Simulation summary

monoclinic ZrO2 [P2_1/c], sulfur substituting for oxygen, charge +3, spin 1/2, on the O site with 3 Zr at a mean 2.09 Å, about C1 symmetry, nucleus: Zr with 6 O at 2.03 to 2.30 Å and 1 S at 2.98 Å, 2.98 Å from the atom with the most spin / PBEsol on HSE06 geometries (remark: this charge is never the stable one; the isotropic part is numerically unsure by about 3 MHz; the isotropic part lacks core polarization) / a_iso(⁹¹Zr) -1.62 MHz